Crystal; Space group; Method; Remark; Result
Heusler ScPd₂Ga; -; DFT (r2SCAN); -; "density 8.55 g/cm3; energy above the convex hull of competing phases -12 meV atom⁻¹; atomisation energy per atom 4.65 eV/atom; DOS at E_F 0.47 per eV per atom"
tetragonal YBiO₂Br₂; P4mm; hybrid DFT (HSE06); -; calculated smallest direct gap 3.78 eV
trigonal Ba₃ThPo₂O₉; P-3m1; hybrid DFT (HSE06); -; ΔE_f -2.27 eV/atom
Sc3CoAl3Si2; P-62m; DFT (PBE); -; ΔE_f -0.73 eV/atom
monoclinic KCuCr₂S₄; C2; DFT (r2SCAN); the magnetic order is undecided; "max. atomic moment 2.82 μB; μ_0M 0.49 T; min(E_non-FM) − E_FM 0.0 meV per magnetic atom"
cubic RbOsCl₆; F-43m; r2SCAN+rVV10; -; "max. atomic moment 1.64 μB; μ_0M 0.00 T; min(E_non-FM) − E_FM -22 meV per magnetic atom"
tetragonal Sr₂CuMnO₃S; P4/nmm; DFT (r2SCAN); the magnetic order is undecided; total magnetic moment per atom 0.50 μB/atom
kaolinite Al₂Si₂O₅(OH)₄; -; r2SCAN+rVV10; -; total magnetic moment per atom 0.00 μB/atom